{"compound": "Sr2Pt7ZnP3", "space_group": "No. 119", "method": "r2SCAN meta-GGA", "volumetric mass density [g/cc]": 12.52, "energy above the lowest-energy combination of other phases [meV per atom]": 8, "cohesive energy [eV atom⁻¹]": 5.11, "Fermi-level density of states [per eV per atom]": 0.41}
{"compound": "Ga2Ge2O7", "space_group": "P21/c", "method": "r2SCAN meta-GGA", "volumetric mass density [g/cc]": 4.99, "energy above the lowest-energy combination of other phases [meV per atom]": 63, "cohesive energy [eV atom⁻¹]": 4.87}
{"compound": "VNi6Al", "space_group": "No. 194", "method": "r2SCAN meta-GGA", "volumetric mass density [g/cc]": 8.23, "energy above the lowest-energy combination of other phases [meV per atom]": 12, "cohesive energy [eV atom⁻¹]": 4.86, "Fermi-level density of states [per eV per atom]": 0.23}
{"compound": "K3OBr", "space_group": "Pm-3m", "method": "r2SCAN+rVV10", "volumetric mass density [g/cc]": 2.59, "energy above the lowest-energy combination of other phases [meV per atom]": 3, "cohesive energy [eV atom⁻¹]": 2.94}
{"compound": "TcFe4Al", "space_group": "P-1", "method": "r2SCAN meta-GGA", "volumetric mass density [g/cc]": 7.73, "energy above the lowest-energy combination of other phases [meV per atom]": 106, "cohesive energy [eV atom⁻¹]": 4.83, "Fermi-level density of states [per eV per atom]": 0.64}
{"compound": "LiIrGa2", "space_group": "Fm-3m", "method": "r2SCAN meta-GGA", "volumetric mass density [g/cc]": 10.27, "energy above the lowest-energy combination of other phases [meV per atom]": -9, "cohesive energy [eV atom⁻¹]": 4.13, "Fermi-level density of states [per eV per atom]": 0.36}
{"compound": "LaPt2Al2", "space_group": "No. 139", "method": "r2SCAN meta-GGA", "volumetric mass density [g/cc]": 9.83, "energy above the lowest-energy combination of other phases [meV per atom]": -33, "cohesive energy [eV atom⁻¹]": 5.70, "Fermi-level density of states [per eV per atom]": 0.62}
{"compound": "BiSb7Te12", "space_group": "No. 12", "method": "r2SCAN+rVV10", "volumetric mass density [g/cc]": 6.50, "energy above the lowest-energy combination of other phases [meV per atom]": -3, "cohesive energy [eV atom⁻¹]": 2.76}
{"compound": "Bi7MoSi8O28", "space_group": "No. 1", "method": "r2SCAN meta-GGA", "volumetric mass density [g/cc]": 6.35, "energy above the lowest-energy combination of other phases [meV per atom]": 69, "cohesive energy [eV atom⁻¹]": 5.41}
{"compound": "tetragonal KN3", "method": "r2SCAN+rVV10", "volumetric mass density [g/cc]": 2.13, "energy above the lowest-energy combination of other phases [meV per atom]": -36, "cohesive energy [eV atom⁻¹]": 4.07, "experiment": "density 2.04 g/cm³ (293 K)"}
{"compound": "spinel Ni2GeO4", "method": "r2SCAN meta-GGA", "volumetric mass density [g/cc]": 6.07, "energy above the lowest-energy combination of other phases [meV per atom]": -47, "cohesive energy [eV atom⁻¹]": 5.01}
{"compound": "BaSrGaTaO6", "space_group": "No. 216", "method": "r2SCAN meta-GGA", "volumetric mass density [g/cc]": 7.47, "energy above the lowest-energy combination of other phases [meV per atom]": 8, "cohesive energy [eV atom⁻¹]": 6.19}
{"compound": "ordered Cd0.5Zn0.5GeP2", "space_group": "No. 82", "method": "r2SCAN meta-GGA", "volumetric mass density [g/cc]": 4.39, "energy above the lowest-energy combination of other phases [meV per atom]": 11, "cohesive energy [eV atom⁻¹]": 3.20}
{"compound": "Ba2CoTeO6", "space_group": "No. 12", "method": "r2SCAN+U", "volumetric mass density [g/cc]": 6.63, "energy above the lowest-energy combination of other phases [meV per atom]": -52}
{"compound": "RuIr7", "space_group": "No. 225", "method": "r2SCAN meta-GGA", "volumetric mass density [g/cc]": 21.31, "energy above the lowest-energy combination of other phases [meV per atom]": 5, "cohesive energy [eV atom⁻¹]": 7.02, "Fermi-level density of states [per eV per atom]": 0.82}
{"compound": "α-Zn3P2", "method": "r2SCAN+rVV10", "volumetric mass density [g/cc]": 4.75, "energy above the lowest-energy combination of other phases [meV per atom]": -57, "cohesive energy [eV atom⁻¹]": 2.68, "experiment": "density 4.54 g/cm³ (300 K, X-ray)"}
{"compound": "Li2NiW2O8", "space_group": "No. 2", "method": "r2SCAN+U", "volumetric mass density [g/cc]": 7.04, "energy above the lowest-energy combination of other phases [meV per atom]": -9}
{"compound": "SrMnGe2O6", "space_group": "C2/c", "method": "r2SCAN+U", "volumetric mass density [g/cc]": 4.87, "energy above the lowest-energy combination of other phases [meV per atom]": -19}
{"compound": "KNbO3", "space_group": "Amm2", "method": "r2SCAN meta-GGA", "volumetric mass density [g/cc]": 4.59, "energy above the lowest-energy combination of other phases [meV per atom]": -65, "cohesive energy [eV atom⁻¹]": 5.94, "experiment": "density 4.62 g/cm³ (distorted perovskite)"}
{"compound": "Sr4CdO5", "space_group": "No. 87", "method": "r2SCAN meta-GGA", "volumetric mass density [g/cc]": 5.54, "energy above the lowest-energy combination of other phases [meV per atom]": 19, "cohesive energy [eV atom⁻¹]": 4.86}
{"compound": "Pd3S2", "space_group": "No. 155", "method": "r2SCAN+rVV10", "volumetric mass density [g/cc]": 7.52, "energy above the lowest-energy combination of other phases [meV per atom]": 122, "cohesive energy [eV atom⁻¹]": 4.17, "Fermi-level density of states [per eV per atom]": 0.35}
{"compound": "YPd5Al2", "space_group": "No. 139", "method": "r2SCAN meta-GGA", "volumetric mass density [g/cc]": 8.92, "energy above the lowest-energy combination of other phases [meV per atom]": -36, "cohesive energy [eV atom⁻¹]": 4.93, "Fermi-level density of states [per eV per atom]": 0.24}
{"compound": "VCr", "space_group": "No. 221", "method": "r2SCAN meta-GGA", "volumetric mass density [g/cc]": 6.70, "energy above the lowest-energy combination of other phases [meV per atom]": 29, "cohesive energy [eV atom⁻¹]": 4.05, "Fermi-level density of states [per eV per atom]": 0.96}
{"compound": "BaBe(AsO4)F", "space_group": "No. 9", "method": "r2SCAN+rVV10", "volumetric mass density [g/cc]": 4.82, "energy above the lowest-energy combination of other phases [meV per atom]": -36, "cohesive energy [eV atom⁻¹]": 5.36}